{"formula": "amorphous 66.7SiO2-19Al2O3-14.3SrO (mol%)", "xc": "DFT-HSE06", "remark": "a learned potential made the glass", "theoretical band gap (tail states included) [eV]": 5.549}
{"formula": "amorphous Ti51Bi49 oxide", "xc": "r2SCAN+rVV10", "remark": "a learned potential made the glass", "density [g cm⁻³]": 6.67}